Formula; Case; Functional; Remark; Result
Ru(0001) (clean surface); "(1-ethyl-1,4-cyclohexadiene)(ethylbenzene)ruthenium adsorbed on a full inhibitor layer of acetic acid (bound by AcOH → C2H3O2* + ½ H2; 7.6 per nm²), less one molecule per cell,, 1.57 nm² of surface per supercell"; optB88-vdW//r²SCAN+rVV10; not checked against measurements; molecular adsorption energy (negative if bound) -0.80 eV
low-density amorphous InGaZnO4 (5.24 g/cm³); "Ga atom (neighbours O at 1.82, 1.82 and 1.83 Å; H at 1.63 Å; nearest metal Zn at 2.66 Å; 1.63 Å from the defect) at interstitial H (charge -1; as H on metal; nearest metals Ga at 1.6 Å, Zn at 1.7 Å, In at 3.3 Å, Ga at 3.4 Å and In at 3.4 Å)"; LAK ΔSCF on r²SCAN geometries; "not checked against measurements; a learned potential made the glass; usually not the lowest form at this charge; without the cell's charged background, about 0.2 eV higher per unit of positive charge"; Ga 2p core-level binding energy shift relative to the Ga average in the defect-free film -0.05 eV